First-principles data

compound, symmetry, case, theory, remark, result
interstitial oxygen near the interface between amorphous Al2O3 and monolayer MoS2, -, "2.1 Å inside amorphous Al2O3 from interface 1, 1×Al + 1×O bonding in charge state +2, 2×Al + 1×H in charge state -2", HISS, one site in one model; one charge is only metastable; the glass itself may hold the carrier; its depth differs with its charge; the same calculation in HSE06 missed its lab check, thermodynamic charge transition level ε(+1/0) relative to the valence band maximum of monolayer MoS2 -0.04 eV
"aqueous conversion of [Co(NO3)3(H2O)3]⁻ (octahedral, quartet, ligand bound by 3 O) to [Co(NO3)3(H2O)]⁻ (capped trigonal prismatic, quartet, ligand bound by 6 O)", -, "balanced by liquid water; ligand, in any protonation state: nitrate", PBE0-D3(BJ)/SMD//B3LYP-D4 with no outer waters, not checked against measurements, ΔG⦵ at 25 °C -10.2 kJ/mol
"Ge(100)-(2×1):H,OH with one of each on every dimer and all OH along the same edge of the row", -, "C atom (in C4H12NSi; bonded to 2 H, N and C; one of 2 alike) of the adsorbed product of the step O-H* + SiH2(NEt2)2 → O-SiH2(NEt2)* + HNEt2, areal coverage of 0.78 per square nanometer", PBEsol ΔSCF on r2SCAN+rVV10 geometries, not checked against measurements; the product may have lower forms, "C 1s binding energy shift relative to gas-phase SiH2[N(C2H5)2]2 (C bonded to 2 H, N and C) -0.70 eV"
A-type La2O3, -, "bismuth dopant on a lanthanum site, net spin moment: 0 μB for charge 0, 1 μB for charge -1, metastable defect configuration for charge 0", DD-r2SCAN, one charge is never the lowest (negative U); the host also self-traps holes; such values missed their lab check, emission FWHM at 0 K for hole capture in charge state -1 0.46 eV
HfF4(-111) facet, -, "reaction Hf(C2H5)2* + 2 F* → Hf vacancy + HfF2(C2H5)2(g) at a top Hf atom (originally bonded to 6 F), 1.78 nm² slab cell", r2SCAN+rVV10, not checked against measurements, desorption energy of the volatile etch product 3.00 eV
amorphous In-Ga-Zn oxide (In:Ga:Zn = 1:1:4), -, "19 O atoms (those within 4 Å of the defect) at an O vacancy with one H 3.6 Å away (charge -1; as H on metal; the missing O was bonded to 2 In and 2 Zn; the metals nearest to the vacant site are In at 1.8 Å, In at 2.1 Å, Zn at 2.3 Å, Zn at 2.4 Å and In at 3.5 Å)", r²SCAN, "not checked against measurements; a learned potential made the glass; it may ionize in a larger cell; metals trap two of the electrons, and in HSE06 such forms are almost never as stable as charge +1; without the cell's charged background, about 0.2 eV higher per unit of positive charge", "average O 1s XPS binding-energy shift (initial-state approximation, referenced to the same atoms without the defect) -0.10 eV"
a-Ga-Zn-O (cation ratio Ga:Zn = 1:2), -, "Ga atom (bonded to 5 O at 1.83 to 2.24 Å), non-defective cell, melt-quench realization 4", r²SCAN, such values missed their lab check; a learned potential made the glass, ⁷¹Ga quadrupole coupling C_Q (eQV_zz/h) 22.0 MHz; electric field gradient asymmetry parameter 0.57
amorphous In-Ga-Zn-O (In:Ga:Zn = 5:1:3), -, "O atom (bonded to 2 In and 2 Zn at 2.03 to 2.32 Å), non-defective cell, melt-quench realization 6", HSE06 on r2SCAN geometries, "such values missed their lab check; a learned potential made the glass; the sign means little, as η is near 1", ¹⁷O quadrupole coupling constant (C_Q) 2.39 MHz
"fluorinated (0001)-oriented alpha-phase Al2O3, fluorine areal density 10.2×10¹⁴ cm⁻²", -, "ligand transfer F* + HI → I* + HF, which hands I to a top Al atom (originally bonded to 2 O and 2 F), 1.37 nm² slab cell", ωB97M-V//r2SCAN+rVV10, not checked against measurements; the starting site has a lower form, "energy of the deepest well located, relative to the separated reactants -0.55 eV; ΔE_rxn from the most strongly bound state found to the separated products 0.79 eV"
amorphous In-Ga-Zn-O (In:Ga:Zn = 2:2:1), -, hydroxyl's O at interstitial H (charge +1), LAK ΔSCF on r2SCAN geometries, "a learned potential made the glass; without the cell's charged background, about 0.2 eV higher per unit of positive charge; some sites include a lasting rearrangement of the glass", "mean shift in O 1s core-electron binding energy (ΔCEBE) across 33 sites, measured from the oxygen average in the defect-free film 1.50 eV; shift in O 1s core-electron binding energy (ΔCEBE) from the O average of the film without defects, minimum of 33 sites 0.42 eV; ΔBE(O 1s) relative to the O mean in the defect-free film (max of 33 sites) 2.38 eV"
the reaction Ni(iPr-dad)2* → Ni(iPr-dad)* + iPr-dad* on Al/Ni-terminated NiAl(110) precovered with 12.2 Al per nm², -, "1.64 nm² cell, iPr-dad: 1,4-diisopropyl-1,4-diazabutadiene", harmonic transition-state theory on r2SCAN+rVV10//rev-vdW-DF2, "the same calculation in rev-vdW-DF2 missed its lab check on clean surfaces' barriers; the barrier may be too high, as the path starts above the reactants' lowest state; no saddle was found on the path; may be too fast, as any rise to the separated fragments isn't counted", log₁₀ of the forward rate constant kf (s⁻¹) at 200 °C 0.3; log₁₀ of the forward rate constant kf (s⁻¹) at 300 °C 2.7; log₁₀ of the forward rate constant kf (s⁻¹) at 400 °C 4.4; log10 of the reactive sticking coefficient at 300 °C -5.2
CaF2(111) facet, -, "ligand transfer F* + Hacac → acac* + HF, which hands acac to a top Ca atom (originally bonded to 7 F), 1.52 nm² slab cell", rev-vdW-DF2//r2SCAN+rVV10, not checked against measurements, "energy of adsorption before the reaction step (negative if bound) -0.70 eV; reaction energy from the separated reactants to the separated products 0.65 eV; ΔE from separated reactants to adsorbed products, prior to desorption -0.06 eV; product desorption energy 0.71 eV"
Dy2O3, Ia-3, "Pd on Dy's site, on the 8a site with 6 O neighbours at a mean 2.28 Å, with the pure elements as reservoirs", HSE06, a hybrid suits this metal reservoir poorly; the guest's 4f shell is frozen; not checked against measurements, "defect formation energy at mid-gap 8.85 eV; thermodynamically stable charge state at EF = E_VBM + Eg/2 -1 e; defect formation energy ΔHD,q (q = +3, EF = EV) 6.68 eV; defect formation energy ΔHD,q (q = +1, EF = EV) 6.69 eV; defect formation energy ΔHD,q (q = 0, EF = EV) 9.00 eV; defect formation energy ΔHD,q (q = -1, EF = EV) 11.58 eV"
amorphous InGaZnO4 (cooled at 3 K/ps), -, "12 O atoms (those within 4 Å of the defect) at an O vacancy (charge +2; the missing O was bonded to 1 Ga and 2 Zn; nearest metals Zn at 2.1 Å, Ga at 2.1 Å, Zn at 2.9 Å, In at 2.9 Å and Ga at 3.1 Å)", r²SCAN, "not checked against measurements; a learned potential made the glass; includes a lasting rearrangement of the glass; without the cell's charged background, about 0.2 eV higher per unit of positive charge", "average O 1s XPS binding-energy shift (initial-state approximation, referenced to the same atoms without the defect) -0.01 eV"
"loss of one H atom from adsorbed CH3NN to the Pt(111) surface, leaving CH2NN* and H*", -, -, harmonic transition-state theory on optB88-vdW//rev-vdW-DF2, the same calculation in rev-vdW-DF2 missed its lab check on barriers, "log₁₀ of the forward rate constant kf (s⁻¹) at 200 °C 1.4; log₁₀ of the forward rate constant kf (s⁻¹) at 300 °C 3.3; log₁₀ of the forward rate constant kf (s⁻¹) at 400 °C 4.6; log10 of the reverse rate coefficient in s⁻¹ per surface site at 300 °C, for unit coverages of the reacting species 4.2"
amorphous SiO2 with 4.1 OH per nm², -, "band of the torsion of OH bonded to Si (one mode per cell) at the reacting site before the step O-H* + SiMe3(NEt2) → O-SiMe2(NEt2)* + CH4, 1.5 nm² cell", r2SCAN+rVV10, "not checked against measurements; one small patch, and a learned potential made the glass; less sure, as it couples to atoms that were held", IR intensity per cell with the field normal to the surface 22 km/mol
hydroxyl-terminated monoclinic HfO2(-111) with 2.3 terminal and 2.3 bridged OH per nm², -, "band of the Hf-O stretch of OH bonded to Hf (one mode per cell) at the reacting site before the step O-H* + TiCl4 → O-TiCl3* + HCl, 1.3 nm² per periodic cell", PBEsol, -, mean bond distance of the stretching bonds 2.049 angstrom
H-terminated Si(100)-(2×1) (one H per dimer atom), -, "etch step (*Si)2(*SiH)Si• + Cl2(g) → (*Si)2(*SiH)SiCl + Cl(g) (the dangling bond taking Cl from Cl2), A_cell = 1.18 nm²", r2SCAN+rVV10, not checked against measurements; other bonds change too; without the halogen atom's spin-orbit coupling, reaction energy from separated reactants to separated products -1.69 eV; reaction energy before product desorption (relative to isolated reactants) -3.58 eV
ordered Mg0.75Cd0.25Te, P-43m, "rhenium dopant on a magnesium site, ordered alloy", DD-RSH-CAM, "spin-orbit coupling matters here, and is left out; less sure for a partly filled d or f shell; a charge may not be stable", (2+/3+) defect level above the top of the valence band 0.04 eV; (2+/3+) defect level below the bottom of the conduction band 3.31 eV; (1-/0) defect level above the top of the valence band 3.30 eV; (1-/0) defect level below the bottom of the conduction band 0.06 eV
rutile TiO2, P42/mnm, "technetium dopant on a titanium site, charge +2, spin 1/2, about C2 symmetry, nucleus: Ti with 6 O at 1.87 to 2.04 Å, 3.04 Å from the atom with the most spin, mean of 2 alike", PBEsol on HSE06 geometries, -, ∫(ρ↑ − ρ↓) dV over the atom's Voronoi cell 0.013 electrons
monoclinic ZrO2, P21/c, "vanadium (V, which isn't a vacancy) on Zr's site, net spin 1 μB at charge +2 and 0 μB at charge +1", HISS, the same atoms are lower as another defect; such values missed their lab check, "Eem for electron capture at q = +2 (vertical, if radiative) 3.81 eV"
clean (111) surface of copper, -, "surface Cu atom (bonded to 9 Cu, and to C of the adsorbate; 0.1 Å above the adsorbate-free surface's top heavy atom) beside reacted LaCp3 (split into C10H10La (on Cu) and C5H5 (on Cu)), areal coverage of 1.14 per square nanometer", r2SCAN+rVV10, other products may be lower, d_min(Cu–Cu) 2.49 angstrom; max. Cu-Cu bond distance 2.62 angstrom; length of the Cu-C bond to the adsorbed species 2.18 angstrom
AlN(10-10) with one NH2 on each surface Al atom and one H on each surface N atom, -, "N atom (in H7N3Ta; bonded to 3 H and Ta) of the adsorbed product of the step N-H* + N-Ta(NH2)4* → (N)2Ta(NH2)3* + NH3 (earlier: TaCl5 binds at N-H and loses Cl as HCl, then NH3 replaces the grafted group's Cl with NH2, releasing HCl (four times)), areal coverage of 1.08 per square nanometer", r2SCAN+rVV10, "one NH2 had gained or lost an atom beforehand, which the equation doesn't show; the product may have lower forms", N–H bond length 1.01 angstrom; N–Ta bond length 2.59 angstrom; Δz above the uppermost heavy atom of the adsorbate-free surface 2.8 angstrom
rhombohedral BaTiO3, R3m, platinum interstitial, DD-RSH-CAM, this charge state isn't settled, minimum Pt–O interatomic distance in charge state +6 1.87 angstrom; minimum Pt–O interatomic distance in charge state +4 1.91 angstrom; minimum Pt–O interatomic distance in charge state +3 1.90 angstrom; minimum Pt–O interatomic distance in charge state +2 2.00 angstrom; minimum Pt–O interatomic distance in charge state +1 2.01 angstrom
cubic zinc-blende AlN with 4.17% of the cations substituted by B and 4.17% by Gd, -, "fully relaxed, single Al44B2Gd2N48 SQS", HSE06 on r2SCAN+rVV10 geometries, not checked against measurements, E − Ewz 58.5 meV per formula unit
interstitial hydrogen in amorphous indium gallium tin oxide (In:Ga:Sn = 4:1:1), -, "N = 155 atoms, sample 5", DD-PBE0, a learned potential made the glass; not checked against measurements, Ec − E(+1/-1) between the ground-state sites of the two charge states (q = -1: hydride only) -1.13 eV; EC − ε(+1/-1) with each charge state at its lowest-energy site -0.83 eV
TaC, Fm-3m, "Ar at a vacancy trap on the Ta sublattice, Ar adjacent to 6 C and 12 Ta", r²SCAN, "not checked against measurements; the small cell strains the interstitial, raising its energy", interstitial Ar–vacancy binding energy without zero-point correction (positive = attractive) 6.01 eV; interstitial Ar–vacancy binding energy including zero-point energy (positive = attractive) 6.00 eV
a-In-Zn-O (cation ratio In:Zn = 2:1), -, "O atom (bonded to 4 In; 3.77 Å from the defect) at an O vacancy holding two H (charge 0; as two H on metals; the missing O was bonded to 2 In and 2 Zn; nearest metals Zn at 2.1 Å, In at 2.3 Å, In at 2.5 Å, In at 3.0 Å and Zn at 3.3 Å)", HSE06 on r2SCAN geometries, such values missed their lab check; a learned potential made the glass; includes a lasting rearrangement of the glass, ¹⁷O quadrupole coupling constant (C_Q) -2.08 MHz
third transition state in the aqueous cleavage of the Si-Si bond of SiH2(NH2)-SiH3 (a cluster model of silicon-rich nitride) by water, -, "3 further explicit waters, in pure water, associative path; at this point: H transfer", ωB97M-V/SMD//B3LYP-D4, -, partial charge on the central Si from IAO population analysis 1.31 e; net atomic charge of the leaving Si from IAO population analysis -0.06 e
interstitially incorporated K in amorphous W64B20N16, -, "optimized from starting points in the largest free-volume pockets, avg. over sites", r²SCAN, not checked against measurements; a learned potential made the glass, solution energy relative to bulk K 4.39 eV
intermediate complex in the ligand exchange Zr(CH3)F3 + Al(CH3)3 → Zr(CH3)2F2 + Al(CH3)2F in the gas phase, -, off-path singlet with both the original and the newly formed bonds, PW6B95-D3(BJ)//ωB97X-D3(BJ), not checked against measurements, enthalpy relative to the separated reactants at 298 K -85.6 kJ/mol
bare Ni(111), -, "ordered monolayer of the alcohol C4H10O (R-OH → RO* + ½ H2, R = butyl), 3.85 molecules per nm², 1 per cell", r2SCAN+rVV10 on rev-vdW-DF2 geometries, this kind of calculation missed its lab check; such changes were mostly too negative, work function change upon coating -1.45 eV